With PBEsol at r2SCAN's lattice, we obtain for the silicon-copper pair (Si_Hf–Cu_i) in monoclinic HfO2 (charge -1, C1 symmetry) a mean Si–O distance (defect Si to 3 O neighbours) of 1.713 Å.
Calculations on a silicon dopant on an aluminum site in α-Al2O3 (R-3c) (charge +1, C3 symmetry) with HSE06 at r2SCAN's lattice yield a mean Si–O distance (defect Si to 3 O neighbours) of 1.764 Å.
With RPBE at r2SCAN's lattice, we obtain for Si on Zr's site in monoclinic ZrO2 (P21/c) (charge 0, C1 symmetry) (remark: the structure may be metastable in r2SCAN) a mean Si–O distance (defect Si to 3 O neighbours) of 1.674 Å.
Calculations on the nitrogen-silicon pair (N_O–Si_Ga) in monoclinic InGaZnO4 (P2/m) (Ga and Zn ordered in rows, charge 0, C1 symmetry) with r²SCAN yield a mean Si–O distance (defect Si to 3 O neighbours) of 1.677 Å, a d(N–Si) at the defect of 1.702 Å and a net spin magnetic moment of 0 μ_B.
With PBEsol at r2SCAN's lattice, we obtain for a silicon dopant on an yttrium site in cubic Y2O3 (Ia-3) (charge -1, C1 symmetry) a mean Si–O distance (defect Si to 3 O neighbours) of 1.717 Å.